Computed values

zircon-type HfSiO4, phosphorus substituting for silicon complexed with an oxygen vacancy (P_Si–V_O), C1 geometry, q = -3
functional: RPBE at r²SCAN's lattice
bond length P-O (at the defect): 1.708 Å